{"formula": "Cu2Y2Se", "sg": "R-3m", "xc": "HSE06", "MFP below which phonons contribute 50% of κ_lat at 300 K (HSE06, BTE) [nm]": 8.0, "fraction of the scattering of heat-carrying phonons arising from four-phonon (4ph) processes in an HSE06 Boltzmann transport calculation at 300 K [%]": 9.3}
{"formula": "VPtO4", "sg": "I41md", "xc": "HSE06", "MFP below which phonons contribute 50% of κ_lat at 300 K (HSE06, BTE) [nm]": 91.0, "fraction of the scattering of heat-carrying phonons arising from four-phonon (4ph) processes in an HSE06 Boltzmann transport calculation at 300 K [%]": 5.0}